Computed values

Task: estimate the r²SCAN+rVV10 result for a regular Sn-Al bond with added 2 F near the interface of amorphous Al2O3 on SnO(001) (0.7 Å deep in SnO, measured from interface 1) (remark: one site in one model; shallow levels aren't counted).
Answer: stable charge state q for EF anywhere in the SnO band gap 0.00 e